Calculated properties

At the DD-r2SCANH with spin-orbit coupling level, NbV3O10 in P-4m2 shows a theoretical band gap E$_{g}$ of 3.08 eV.